{"formula": "*AlCl3 → *AlCl2 + *Cl over Rh(100)", "xc": "rev-vdW-DF2", "remark": "this method missed its lab check; it probably has a faster way to split", "activation energy from the adsorbed reactant [eV]": 0.09, "transition-state level on the energy profile, with the gas-phase reactant as zero [eV]": -2.32}
{"formula": "the reaction Ru(MeCp)2* → Ru(MeCp)* + (MeCp)* on Ru(0001) precovered with 7.5 O per nm²", "case": "1.59 nm² cell", "xc": "r2SCAN+rVV10//rev-vdW-DF2", "remark": "the same calculation in rev-vdW-DF2 missed its lab check on clean surfaces' barriers; DFT didn't follow the whole path", "activation energy from the adsorbed reactant [eV]": 1.96, "transition-state level on the energy profile, with the gas-phase reactant as zero [eV]": 0.30}
{"formula": "rearrangement cyclo[C(CH3)(NCH3)N(CH3)SiH]* → SiHN(C(CH3)(NCH3))(CH3)* on Ni (111)", "xc": "rev-vdW-DF2", "remark": "this method missed its lab check", "activation energy from the adsorbed reactant [eV]": 0.26}
{"formula": "CH3CH(a) → CH2CH(a) + H(a) on the Al-terminated (100) face of NiAl", "xc": "optB88-vdW//rev-vdW-DF2", "remark": "the same calculation in rev-vdW-DF2 missed its lab check", "activation energy from the adsorbed reactant [eV]": 0.98}
{"formula": "fragmentation SiCl2N(CH3)2(a) → N(CH3)2(a) + SiCl2(a) on (210)-oriented HfSi with silicon termination (axis convention b < c < a)", "xc": "r2SCAN+rVV10//rev-vdW-DF2", "remark": "the same calculation in rev-vdW-DF2 missed its lab check", "activation energy from the adsorbed reactant [eV]": 0.86}
{"formula": "reaction Al(CH3CH(CH2)CH3)(dmap)* → Al(CH3CH(CH2)CH3)* + dmap* on Al/Cu-terminated η2-CuAl(001) (axes b < c < a)", "case": "dmap: 1-dimethylamino-2-propoxide", "xc": "rev-vdW-DF2", "remark": "this method missed its lab check; DFT didn't follow the whole path", "activation energy from the adsorbed reactant [eV]": 1.42}
{"formula": "reaction Ir(C2H4)2(Cp)* → Ir(C2H4)(Cp)* + C2H4* on Ir(100)", "xc": "r2SCAN+rVV10//rev-vdW-DF2", "remark": "the same calculation in rev-vdW-DF2 missed its lab check", "activation energy from the adsorbed reactant [eV]": 1.64, "transition-state level on the energy profile, with the gas-phase reactant as zero [eV]": -0.36}
{"formula": "loss of a (CH3)3CN ligand from adsorbed Mo((CH3)3CN)2Cl2 to give adsorbed Mo((CH3)3CN)Cl2 and adsorbed (CH3)3CN on Mo(110) carrying 11.4 H per nm²", "case": "1.75 nm² cell", "xc": "RPBE//rev-vdW-DF2", "activation energy from the adsorbed reactant [eV]": 0.92, "transition-state level on the energy profile, with the gas-phase reactant as zero [eV]": 0.04, "ΔΔE_TS (covered − clean, each vs. gas phase) [eV]": 1.61}
{"formula": "SiH3Cl(ads) → SiH3(ads) + Cl(ads) on Si-terminated tetragonal MoSi2(112), C6H6-precovered at 1.8 nm⁻²", "case": "1.65 nm² cell", "xc": "rev-vdW-DF2", "remark": "this method missed its lab check on clean surfaces' barriers", "activation energy from the adsorbed reactant [eV]": 0.62, "transition-state level on the energy profile, with the gas-phase reactant as zero [eV]": 0.19}
{"formula": "the reaction CH2C* → CHC* + H* on Al/Cu-terminated θ-CuAl2(101)", "xc": "RPBE//rev-vdW-DF2", "remark": "the surface itself rearranges", "activation energy from the adsorbed reactant [eV]": 1.35}
{"formula": "reaction Al(CH3)Cl* → Al(CH3)* + Cl* on Al-terminated D023-ZrAl3(110)", "xc": "optB88-vdW//rev-vdW-DF2", "remark": "the same calculation in rev-vdW-DF2 missed its lab check", "activation energy from the adsorbed reactant [eV]": 0.13}
{"formula": "reaction Al(acac)Cl2* → Al(acac)Cl* + Cl* on Al-terminated Ni2Al3(10-11)", "case": "acac: acetylacetonate", "xc": "rev-vdW-DF2", "remark": "this method missed its lab check", "activation energy from the adsorbed reactant [eV]": 0.10, "transition-state level on the energy profile, with the gas-phase reactant as zero [eV]": -2.74}